DFT results

rev-vdW-DF2 run on elementary step Ir(cyclo[C(CH2)CHCHCHCH])(ads) → Ir(ads) + cyclo[C(CH2)CHCHCHCH](ads) on Ir(211) at an O precoverage of 3.7 nm⁻², surface cell area 1.09 nm² (remark: the barrier may be far too high, as the path may not begin at the reactant's lowest pose; the layer rearranges into a higher form than its reference, and a lower one may exist; DFT didn't follow the whole path) finished: TS Ir···C distance (bond cleavage) = 2.43 angstrom, imaginary frequency of the transition state (magnitude, rigid slab) = 72 cm^-1, transition-state net Bader charge of the adsorbate = -0.10 e, zero-point energy contribution to the forward activation barrier = -0.09 eV